Compound; Space group; System; Functional; Remark; Result
TiTaSi2; Pm; at 7.5 GPa; r2SCAN meta-GGA; -; electronic DOS in a window of about ±0.4 eV centered on the Fermi energy 0.481 states/eV per atom
manganese silicide Mn₅Si₃; P6₃/mcm; on the lattice of Nb5Si3; DFT (PBE); doubtful: the average over energy may be far from the value at the Fermi level itself, and can even change the other way; electronic DOS in a window of about ±0.4 eV centered on the Fermi energy 0.720 states/eV per atom
Re₂V₂S₇Se; Pm; -; r2SCAN+rVV10; -; electronic DOS in a window of about ±0.4 eV centered on the Fermi energy 0.526 states/eV per atom
AgS₄Cl; I4₁/amd; -; WC; doubtful: the cell's symmetry or starting geometry may have kept it from a lower structure; electronic DOS in a window of about ±0.4 eV centered on the Fermi energy 0.730 states/eV per atom
Al₃B₃N₅Sb; P3m1; -; rev-vdW-DF2; -; electronic DOS in a window of about ±0.4 eV centered on the Fermi energy 0.125 states/eV per atom
Ge₃BiGaTe₆; R3m; -2.4% biaxial strain in the (0001) plane; rev-vdW-DF2; doubtful: the average over energy may be far from the value at the Fermi level itself, and can even change the other way; electronic DOS in a window of about ±0.4 eV centered on the Fermi energy 0.348 states/eV per atom
W2Re2SSe7; Pm; -; r2SCAN+D3(BJ); -; electronic DOS in a window of about ±0.4 eV centered on the Fermi energy 0.363 states/eV per atom
scandium phosphide Sc₃P₂; P4/m; -; DFT (PBEsol); -; electronic DOS in a window of about ±0.4 eV centered on the Fermi energy 0.844 states/eV per atom
indium gold sulfide InAuS; Pma2; -; r2SCAN+rVV10; doubtful: it relaxed to a cell whose proportions differ from the given one's by over 8%; electronic DOS in a window of about ±0.4 eV centered on the Fermi energy 0.186 states/eV per atom
Ni5AuZn6; Pmmm; +2% biaxial strain in the (100) plane; DFT (PBE); -; "electronic DOS in a window of about ±0.4 eV centered on the Fermi energy 0.398 states/eV per atom; E(ε) − E(0) 3.849 meV per atom; mean biaxial stress (tension positive) 1.922 GPa"
V₂S₃Se; P6̄m2; +1.5% biaxial strain in the (0001) plane; r2SCAN+rVV10; -; "electronic DOS in a window of about ±0.4 eV centered on the Fermi energy 0.276 states/eV per atom; spin polarization around the Fermi energy -21.06 %; maximum atom-resolved spin moment 1.039 μ_B"
Zr₄S₅SeTe₂; P3m1; at 2 GPa; PBE+D3(BJ); -; electronic DOS in a window of about ±0.4 eV centered on the Fermi energy 0.489 states/eV per atom
NbW2MoS8; P3m1; -; DFT-LDA; -; electronic DOS in a window of about ±0.4 eV centered on the Fermi energy 0.198 states/eV per atom
ruthenium cobalt nickel silicide Ru₂CoNiSi₈; Cm; +1% uniaxial strain along [010]; DFT (PBE); -; electronic DOS in a window of about ±0.4 eV centered on the Fermi energy 0.311 states/eV per atom
tungsten molybdenum nitride WMoN₂; P6̄m2; -2.4% biaxial strain in the (0001) plane; DFT (PBEsol); -; "electronic DOS in a window of about ±0.4 eV centered on the Fermi energy 0.469 states/eV per atom; E(ε) − E(0) 25.24 meV per atom; mean biaxial stress (tension positive) -17.41 GPa"
TaW2MoS8; P-6m2; +1% biaxial strain in the (0001) plane, other dimensions held; DFT-LDA; -; electronic DOS in a window of about ±0.4 eV centered on the Fermi energy 0.176 states/eV per atom
hafnium titanium silicide Hf₃Ti₅Si₈; Pmm2; at 20 GPa; DFT (PBEsol); -; electronic DOS in a window of about ±0.4 eV centered on the Fermi energy 0.468 states/eV per atom
TiPtSi; Pnma; on the lattice of TiCoSi; DFT (PBEsol); -; electronic DOS in a window of about ±0.4 eV centered on the Fermi energy 0.364 states/eV per atom
tin platinum selenide Sn₄PtSe₁₀; P3̄m1; +3% uniaxial strain along [11-20]; r2SCAN+rVV10; -; "electronic DOS in a window of about ±0.4 eV centered on the Fermi energy 0.095 states/eV per atom; E(ε) − E(0) 6.870 meV per atom; uniaxial normal stress (compression negative) 2.816 GPa"
σ-Ta2Al; P42/mnm; at 10 GPa; DFT (PBE); -; electronic DOS in a window of about ±0.4 eV centered on the Fermi energy 0.606 states/eV per atom
Sr3Ir2O7; Ccce; -2% uniaxial strain along [100]; r2SCAN meta-GGA; doubtful; electronic DOS in a window of about ±0.4 eV centered on the Fermi energy 0.511 states/eV per atom
Hf₃C₂N; C2/m; +2.25% biaxial strain in the (010) plane, other dimensions held; DFT (PBE); -; electronic DOS in a window of about ±0.4 eV centered on the Fermi energy 0.201 states/eV per atom
lead germanide Pb₅Ge₁₁; P3m1; -; r2SCAN meta-GGA; -; electronic DOS in a window of about ±0.4 eV centered on the Fermi energy 0.177 states/eV per atom
Fe₂Mo intermetallic; P6₃/mmc; -; DFT (PBE); doubtful; "electronic DOS in a window of about ±0.4 eV centered on the Fermi energy 1.158 states/eV per atom; spin polarization around the Fermi energy 11.39 %; maximum atom-resolved spin moment 1.340 μ_B"